Task: estimate the PBEsol result for the (100) surface plane of Sn5Se5S (C2/m) (film 12.2 angstroms in thickness).
Answer: surface energy γ 0.55 J/m^2

Task: estimate the PBEsol result for the (11-20) surface of AgNiS2 (P63/mmc) (8.3 Å film).
Answer: surface energy γ 0.58 J/m^2

Q: What does HSE06 give for the (10-11) surface plane of MnPt2Sn4 (R-3m) (film 11.1 angstroms in thickness) (remark: doubtful: it includes the strain energy of another functional's geometry)?
A: The surface energy γ is 0.79 J/m^2.

Q: What does PBEsol give for the (11-20) surface plane of ordered Ga0.8Al0.2As0.8Sb0.2 (R3m) (film 4.1 angstroms in thickness)?
A: The surface energy γ is 0.53 J/m^2.

Q: What does optPBE-vdW give for the (101) surface plane of MgLa2Cu2 (P4/mbm) (film 7.0 angstroms in thickness) (remark: doubtful: it includes the strain energy of another functional's geometry)?
A: The surface energy γ is 1.04 J/m^2.

Q: What does SCAN+rVV10 give for the (111) surface plane of Rh3Sn (Pm-3m) (film 4.5 angstroms in thickness)?
A: The surface energy γ is 1.71 J/m^2.

Task: estimate the AM05 result for the (10-10) surface plane of RbFeMo2O8 (P-3) (film 14.8 angstroms in thickness) (remark: not the ground state; doubtful: it includes the strain energy of another functional's geometry).
Answer: surface energy γ 1.53 J/m^2

Q: What does PBEsol give for the (10-10) surface plane of Sc3Pt3CuGe2 (P-62m) (film 5.7 angstroms in thickness)?
A: The surface energy γ is 1.91 J/m^2.

Q: What does LDA give for the (110) surface plane of antifluorite Mg2Ge (Fm-3m) (film 13.5 angstroms in thickness)?
A: The surface energy γ is 0.89 J/m^2.

Q: What does r²SCAN give for the (001) surface plane of FeCo4Ni7 (P-1) (film 6.0 angstroms in thickness)?
A: The surface energy γ is 2.26 J/m^2.

Q: What does AM05 give for the (100) surface plane of matlockite-type BaFI (film 6.9 angstroms in thickness)?
A: The surface energy γ is 0.37 J/m^2.

Q: What does PET-OMAD-S (machine-learned potential) give for the (110) surface plane of YAgCu (I4mm) (film 7.5 angstroms in thickness)?
A: The surface energy γ is 0.98 J/m^2.

Q: What does r²SCAN give for the (110) surface plane of Ti2CrRh (P4/mmm) (film 8.5 angstroms in thickness)?
A: The surface energy γ is 2.09 J/m^2.

Q: What does PET-OMat-S (machine-learned potential) give for the (100) surface of Ta5Mo (C2/m) (19.6 Å film)?
A: The surface energy γ is 2.57 J/m^2.

Task: estimate the PBEsol result for the (010) surface plane of BaTiO3 (C2/c) (film 10.8 angstroms in thickness).
Answer: surface energy γ 0.56 J/m^2

Q: What does PBEsol give for the (101) surface plane of Zr3Pd2Al (P4/mmm) (film 11.7 angstroms in thickness)?
A: The surface energy γ is 2.01 J/m^2.

Task: estimate the MACE-MPA-0 (machine-learned potential) result for the (001) surface plane of ScSbO4 (P2_1/c) (film 7.9 angstroms in thickness).
Answer: surface energy γ 1.30 J/m^2

Q: What does HSE06 give for the (11-20) surface of Sc2Ir3Zn (P-3m1) (13.3 Å film) (remark: doubtful: it includes the strain energy of another functional's geometry)?
A: The surface energy γ is 2.17 J/m^2.

Task: estimate the r²SCAN result for the (001) surface plane of arsenopyrite-type FeAsSe (film 10.8 angstroms in thickness) (remark: doubtful: the cells may differ in a second way, such as a distortion that only some of them made, so their differences needn't come from the stated change).
Answer: surface energy γ 0.84 J/m^2

Q: What does HISS give for the (110) surface plane of Ti5Zn4Al (P4/mmm) (film 7.9 angstroms in thickness) (remark: doubtful: it includes the strain energy of another functional's geometry)?
A: The surface energy γ is 1.73 J/m^2.

Q: What does BLYP give for the (001) surface plane of MnIr4 (I4/m) (film 7.6 angstroms in thickness) (remark: not the ground state; doubtful: it includes the strain energy of another functional's geometry)?
A: The surface energy γ is 2.33 J/m^2.

Task: estimate the PBEsol result for the (11-20) surface plane of PbMn2O6 (P-31m) (film 7.4 angstroms in thickness) (remark: not the ground state).
Answer: surface energy γ 0.62 J/m^2

Task: estimate the r²SCAN result for the (010) surface plane of ordered Ga1.5Al0.5NAs (Cm) (film 5.3 angstroms in thickness).
Answer: surface energy γ 0.42 J/m^2

Q: What does HISS give for the (010) surface plane of Ba2CaF6 (Immm) (film 11.9 angstroms in thickness) (remark: doubtful: it includes the strain energy of another functional's geometry)?
A: The surface energy γ is 1.27 J/m^2.

Task: estimate the HSEsol result for the (11-20) surface of CdS (R3m) (8.2 Å film) (remark: doubtful: it includes the strain energy of another functional's geometry).
Answer: surface energy γ 0.43 J/m^2

Task: estimate the rVV10 result for the (110) surface of TaIrZn2 (F-43m) (8.7 Å film) (remark: doubtful: it includes the strain energy of another functional's geometry).
Answer: surface energy γ 1.82 J/m^2

Q: What does PBEsol give for the (110) surface plane of Pd7Au3 (C2/m) (film 7.6 angstroms in thickness)?
A: The surface energy γ is 1.82 J/m^2.

Task: estimate the HSE06 result for the (001) surface plane of MgFe4Sn6 (I-42m) (film 9.5 angstroms in thickness) (remark: doubtful: it includes the strain energy of another functional's geometry).
Answer: surface energy γ 0.55 J/m^2

Task: estimate the r²SCAN result for the (100) surface plane of TbIr2B2 (Fddd) (film 4.4 angstroms in thickness).
Answer: surface energy γ 1.88 J/m^2

Task: estimate the r²SCAN result for the (100) surface plane of HfTaNb (I4mm) (film 5.0 angstroms in thickness).
Answer: surface energy γ 2.12 J/m^2

Q: What does PBEsol+SOC give for the (001) surface plane of MoInO4 (P2_1/c) (film 3.6 angstroms in thickness)?
A: The surface energy γ is 0.77 J/m^2.

Task: estimate the TM result for the (100) surface plane of ThAsS (P4/nmm) (film 4.0 angstroms in thickness) (remark: doubtful: it includes the strain energy of another functional's geometry).
Answer: surface energy γ 1.06 J/m^2